Computed values

Task: estimate the DFT-r2SCAN result for ordered In0.5Al0.5As0.75P0.25 (P1, No. 1).
Answer: ΔE relative to the Fmm2 configuration 0.693 meV/atom

Task: estimate the revPBE result for ordered TlGaSe0.5Te1.5 (Cmcm, No. 63) (remark: doubtful: it includes the strain energy of another functional's geometry).
Answer: ΔE relative to the Fmm2 configuration -1.125 meV/atom

Task: estimate the PBE+D3 result for Ga2Al2Sb3As (Pm) (remark: doubtful: it includes the strain energy of another functional's geometry).
Answer: ΔE relative to the Fmm2 configuration -0.792 meV/atom

Task: estimate the DFT-PBEsol result for Ga4TeSeS2 (Cm).
Answer: ΔE relative to the Fmm2 configuration -5.695 meV/atom

Task: estimate the PET-MAD-S 1.6 (machine-learned potential) result for ordered W0.25Mo0.75N (P-6m2, No. 187).
Answer: ΔE relative to the Fmm2 configuration -3.013 meV/atom

Task: estimate the DFT-PBEsol result for Mg6As2BiSb (Ama2, No. 40) (remark: doubtful: it includes the strain energy of another functional's geometry).
Answer: ΔE relative to the Fmm2 configuration 5.049 meV/atom

Q: What does r2SCAN+SOC give for Li3PS2Se2 (P-421m) (Cmm2 order with 29% unlike pairs) (remark: doubtful: it includes the strain energy of another functional's geometry)?
A: The ΔE relative to the Fmm2 configuration is -21.45 meV/atom.

Task: estimate the DFT-PBE result for Ga2Al2PN3 (Amm2, No. 38) (Ama2 configuration).
Answer: ΔE relative to the Fmm2 configuration 76.79 meV/atom

Q: What does DFT-PBE give for Cs2AgAuI3Cl3 (Amm2, No. 38) (Amm2-type order, 33% pairs of dissimilar atoms) (remark: doubtful)?
A: The ΔE relative to the Fmm2 configuration is -5.788 meV/atom.

Q: What does PW91 give for ordered In0.25Ga0.25Al0.5As0.5Sb0.5 (C2, No. 5) (remark: doubtful: it includes the strain energy of another functional's geometry)?
A: The ΔE relative to the Fmm2 configuration is -0.577 meV/atom.

Q: What does DFT-r2SCAN give for ordered Na2MgSe0.5S1.5 (Pmm2, No. 25)?
A: The ΔE relative to the Fmm2 configuration is 0.749 meV/atom.

Q: What does DFT-PBE give for Nb4CN3 (P-6m2, No. 187) (remark: doubtful: it includes the strain energy of another functional's geometry)?
A: The ΔE relative to the Fmm2 configuration is 1.132 meV/atom.

Task: estimate the TPSS result for ordered Ga0.5Al0.5Sb0.25P0.25As0.5 (C2, No. 5) (remark: doubtful: it includes the strain energy of another functional's geometry).
Answer: ΔE relative to the Fmm2 configuration 8.741 meV/atom